Computed values

Formula & Symmetry & Functional & Remark & Maximum zone-center phonon frequency (no LO-TO splitting) [cm-1] \\
\hline
hexagonal Ni₂Si₃ & P6₃/mmc & AM05 & without LO-TO splitting & 386 \\